Computed values

## Cd7Pb (P4/mmm)
DFT-PBEsol results
lowest zone-center optical phonon frequency (negative if imaginary): 30.19 cm⁻¹

## GePN3 (#38)
DFT-r2SCAN results
lowest zone-center optical phonon frequency (negative if imaginary): -51.11 cm⁻¹
direction-averaged optical dielectric constant: 4.463
orientationally averaged refractive index in the long-wavelength limit: 2.113

## AlCu (#59), +3.6% (010) biaxial strain
DFT-r2SCAN results
lowest zone-center optical phonon frequency (negative if imaginary): 137.5 cm⁻¹

## sphalerite (ZnS), -1.5% (001) biaxial strain
DFT-PBE results
lowest zone-center optical phonon frequency (negative if imaginary): 267.2 cm⁻¹